Simulation summary

formula & space group & theory & result \\
\hline
Lu3CSb & Pm-3m, no. 221 & DFT (r2SCAN) & ρ_calc 10.43 g/cm3; E_compound − E_competing phases 63 meV atom⁻¹; E_coh 5.36 eV/atom; density of states at the Fermi level 0.50 per eV per atom \\
niobium oxide trifluoride & Cm, no. 8 & r²SCAN+rVV10 & ρ_calc 4.30 g/cm3; E_compound − E_competing phases 66 meV atom⁻¹ \\
YbMgS2 & R-3m, no. 166 & DFT (r2SCAN) & ρ_calc 5.47 g/cm3; E_compound − E_competing phases 56 meV atom⁻¹; E_coh 4.42 eV/atom \\
AlICl4 & C2/c, no. 15 & r²SCAN+D4 & ρ_calc 2.56 g/cm3 \\